DFT (r2SCAN) predicts that MnNbZn4 [F-43m] has a N(E) within ~0.2 eV of E_F of 0.380 states/eV per atom, a spin polarisation near the Fermi level of 39.74 % and a largest atomic spin magnetic moment of 3.598 μB. LDA+SOC predicts that rock salt lutetium bismuthide has a N(E) within ~0.2 eV of E_F of 0.187 states/eV per atom and a mean Fermi velocity ⟨v_F⟩ of 6.893 10⁵ m/s. DFT-PBEsol gives TaCu5 [P-62m] a N(E) within ~0.2 eV of E_F of 0.428 states/eV per atom and a total-energy difference E − E_P4/mmm of 25.08 meV per atom. hybrid DFT (HSE06) gives Sc2MnAgC [P4/mmm] (remark: not the ground state) a N(E) within ~0.2 eV of E_F of 0.272 states/eV per atom, a spin polarisation near the Fermi level of 33.71 % and a largest atomic spin magnetic moment of 3.243 μB. DFT-PBEsol gives ZnGaSnBi3 [Imm2] (+6.75% shear strain between [001] and [100]) a N(E) within ~0.2 eV of E_F of 0.157 states/eV per atom, an energy relative to the unstrained structure of 10.61 meV per atom and a shear stress τ of 1.495 GPa. DFT (LDA) gives RhCu7 [Fm-3m] ((001) biaxial strain, ε = -1%) a N(E) within ~0.2 eV of E_F of 0.443 states/eV per atom, an energy relative to the unstrained structure of 1.213 meV per atom and a half-trace of the in-plane stress tensor (compression negative) of -1.835 GPa. DFT (r2SCAN) gives ZrPt7 [I4/mmm] a N(E) within ~0.2 eV of E_F of 0.866 states/eV per atom. v2-sregTM predicts that Ag5Al4 [P-1] (under uniaxial strain of -0.75% in the [001] direction) has a N(E) within ~0.2 eV of E_F of 0.208 states/eV per atom. DFT-PBEsol predicts that α-WB [I41/amd] (+1.5% uniaxial strain along [100]) has a N(E) within ~0.2 eV of E_F of 0.298 states/eV per atom, an energy relative to the unstrained structure of 2.865 meV per atom and a uniaxial stress σ (positive in tension) of 6.134 GPa. hybrid DFT (HSE06) gives Ru2IrO6 [P-3m1] ((0001) biaxial strain, ε = -1.6%) a N(E) within ~0.2 eV of E_F of 0.275 states/eV per atom. DFT (r2SCAN) predicts that TiWAs2 [Pmc21] has a N(E) within ~0.2 eV of E_F of 0.389 states/eV per atom. DFT (r2SCAN) gives NiRhCu3 [Imm2] a N(E) within ~0.2 eV of E_F of 0.943 states/eV per atom. DFT-PBEsol predicts that CV2 [P-3m1] (under uniaxial strain of -2.4% in the [0001] direction) has a N(E) within ~0.2 eV of E_F of 0.595 states/eV per atom, a mean Fermi velocity ⟨v_F⟩ of 2.237 10⁵ m/s, an energy relative to the unstrained structure of 8.782 meV per atom and a uniaxial stress σ (positive in tension) of -10.91 GPa. WC predicts that VWFe4 [F-43m] (remark: doubtful) has a N(E) within ~0.2 eV of E_F of 1.508 states/eV per atom, a spin polarisation near the Fermi level of -8.63 % and a largest atomic spin magnetic moment of 1.407 μB. r2SCAN+rVV10 predicts that RaSrCaFeSe6 [F-43m] has a N(E) within ~0.2 eV of E_F of 0.522 states/eV per atom, a spin polarisation near the Fermi level of 7.31 % and a largest atomic spin magnetic moment of 3.052 μB. DFT (LDA) gives Ti6In2N [P-3m1] (remark: doubtful: the average over energy may be far from the value at the Fermi level itself, and can even change the other way) a N(E) within ~0.2 eV of E_F of 1.262 states/eV per atom. OFR2 predicts that PdAu6Ga [I4/mmm] has a N(E) within ~0.2 eV of E_F of 0.299 states/eV per atom. DFT-PBEsol predicts that Y3Ir [Cmcm] (on the lattice of Y3Ni) (remark: doubtful: the average over energy may be far from the value at the Fermi level itself, and can even change the other way) has a N(E) within ~0.2 eV of E_F of 1.217 states/eV per atom. DFT (r2SCAN) predicts that Mn2N (dimanganese nitride) [Pnnm] ((001) biaxial strain, ε = -1%) has a N(E) within ~0.2 eV of E_F of 0.391 states/eV per atom, a spin polarisation near the Fermi level of 8.13 %, a largest atomic spin magnetic moment of 2.632 μB, an energy relative to the unstrained structure of 3.203 meV per atom and a half-trace of the in-plane stress tensor (compression negative) of -4.917 GPa. As measured, unstrained Mn2N (ξ-Fe2N type, Pbcn) has an ordered moment of 1.4 μB (for Mn, 230 K, neutron diffraction). revTPSS predicts that Rb2NbBr2I4 [C2/m] (under uniaxial strain of +1.5% in the [100] direction) has a N(E) within ~0.2 eV of E_F of 1.105 states/eV per atom. DFT (r2SCAN) predicts that D0a NbPt3 (+1% biaxial strain parallel to (001), zero out-of-plane strain) has a N(E) within ~0.2 eV of E_F of 0.565 states/eV per atom, an energy relative to the unstrained structure of 5.743 meV per atom and a half-trace of the in-plane stress tensor (compression negative) of 5.833 GPa. optPBE-vdW gives NbSnPtS6 [P3m1] a N(E) within ~0.2 eV of E_F of 0.272 states/eV per atom. hybrid DFT (HSE06) predicts that Co2PdFe4 [I4mm] (-1.6% biaxial strain in the (110) plane) has a N(E) within ~0.2 eV of E_F of 0.312 states/eV per atom, a spin polarisation near the Fermi level of -35.91 % and a largest atomic spin magnetic moment of 3.308 μB. hybrid DFT (HSE06) predicts that Sr2RhCoSi2 [P-4m2] (+3.6% biaxial strain in the (001) plane) has a N(E) within ~0.2 eV of E_F of 0.373 states/eV per atom. SCAN+rVV10 gives Nb3GaN [Cmcm] a N(E) within ~0.2 eV of E_F of 0.461 states/eV per atom. hybrid DFT (HSE06) predicts that In4MnPd5 [P4/mmm] (on the lattice of Mg4MnPd5) (remark: doubtful) has a N(E) within ~0.2 eV of E_F of 0.303 states/eV per atom. DFT (LDA) predicts that ZnInPO [Pmc21] (under uniaxial strain of -2.25% in the [100] direction) has a N(E) within ~0.2 eV of E_F of 0.103 states/eV per atom. HISS gives YGaSnSi [P4/mmm] (+3% biaxial strain parallel to (110), zero out-of-plane strain) a N(E) within ~0.2 eV of E_F of 0.316 states/eV per atom, an energy relative to the unstrained structure of 20.18 meV per atom and a half-trace of the in-plane stress tensor (compression negative) of 4.732 GPa. BEEF-vdW predicts that ε1-copper germanide [Pmmn] has a N(E) within ~0.2 eV of E_F of 0.272 states/eV per atom. DFT (r2SCAN) gives MoIrAu [P21/m] (lattice fixed to that of MoIrNi) a N(E) within ~0.2 eV of E_F of 0.529 states/eV per atom, a polycrystalline shear modulus in the Voigt-Reuss-Hill approximation of 176.2 GPa, a Young's modulus (Voigt–Reuss–Hill average) of 475.8 GPa, a VRH Poisson's ratio of 0.350, a polycrystalline longitudinal sound velocity of 6.170 km s⁻¹ and an aggregate shear-wave velocity V_S of 2.964 km s⁻¹. optB88-vdW gives W2TiS6 [P-6m2] a N(E) within ~0.2 eV of E_F of 0.179 states/eV per atom. BEEF-vdW gives NbGeO4 [Cmmm] ((001) biaxial strain, ε = -1%) a N(E) within ~0.2 eV of E_F of 0.252 states/eV per atom, an energy relative to the unstrained structure of 2.879 meV per atom and a half-trace of the in-plane stress tensor (compression negative) of -4.011 GPa.